We ran r2SCAN+rVV10 on the reaction Ge-O-H* + LaCp3 → Ge-O-La(C5H5)2* + CpH (next cycle's ligand exchange; following O-H* + GeCl4 → O-GeCl3* + HCl and then O-GeCl3* + H2O → O-GeCl2(OH)* + HCl and then O-GeCl2(OH)* + H2O → O-GeCl(OH)2* + HCl and then O-GeCl(OH)2* + H2O → O-Ge(OH)3* + HCl; the grafted Ge is bonded to one O of the surface) on α-cristobalite SiO2(101) with a single-silanol density of 4.9 nm⁻² (periodic cell with a 1.63 nm² cross section) and found that its zero-point vibrational energy (ZPVE) correction to the barrier from the adsorbed state is -0.15 eV, its ΔZPE‡ relative to the separated reactants is -0.14 eV, its change in zero-point energy upon adsorption, before any reaction is 0.01 eV and its reaction zero-point energy change ΔZPE (infinitely separated reactants to infinitely separated products) is -0.03 eV.